Calculated properties

rSCAN predicts that Pb2 S1 Te1 [P4/mmm] has a formation energy per atom of -0.50 eV atom⁻¹.
DFT-LDA gives SrPO3 [I4/mmm] a formation energy per atom of -2.55 eV atom⁻¹.
PET-OMAD-S (machine-learned potential) gives Au4 Ge1 [I4/m] a formation energy per atom of 0.03 eV atom⁻¹.
DFT (r2SCAN) predicts that C4 Hf5 P1 [Immm] has a formation energy per atom of -1.10 eV atom⁻¹.